Task: estimate the PBEsol result for LaFe₂Si₂(001) (space group I4/mmm, No. 139) (NSP calculation).
Answer: work function 1.99 eV

Task: estimate the r²SCAN+rVV10 result for LaWO₅ (space group Cmmm, No. 65).
Answer: net moment 0.00 μB per atom

Q: What does r²SCAN+rVV10 give for InSn₃Sb (space group C2/m, No. 12)?
A: The energy above competing phases is 59 meV/atom and the states at Fermi level is 0.01 per eV per atom.

Q: What does r2SCAN give for MgW₂MoN₆ (space group P6₃/mmc, No. 194)?
A: The density is 9.94 g/cm³ and the cohesive energy is 5.86 eV/atom.

Task: estimate the HSE06+D3 result for LaNbF₇ (space group P2₁/c, No. 14).
Answer: net moment 0.00 μB per atom

Task: estimate the r2SCAN result for TaRhCu (space group Cmcm, No. 63).
Answer: net moment 0.00 μB per atom

Q: What does r2SCAN give for Ho₈Ir₂₄B₅ (space group R-3m, No. 166)?
A: The volume is 15.1 Å³ per atom.

Q: What does r²SCAN+rVV10 give for Zr₂Te₅ (space group C2/m, No. 12)?
A: The energy of formation is -0.91 eV per atom.

Task: estimate the r²SCAN+rVV10 result for HgB₃H₂ (space group Fmmm, No. 69).
Answer: net moment 0.00 μB per atom

Task: estimate the r2SCAN result for LiMn2Pd3 (space group P2/m).
Answer: volume 14.4 Å³ per atom

Q: What does r2SCAN give for CuIn₂Ge₂N₅ (space group Pbcn, No. 60)?
A: The density is 6.25 g/cm³, the energy above competing phases is 58 meV/atom and the cohesive energy is 4.10 eV/atom.

Task: estimate the r2SCAN result for SrMn₂Ge (space group Pmmn, No. 59).
Answer: volume 23.6 Å³ per atom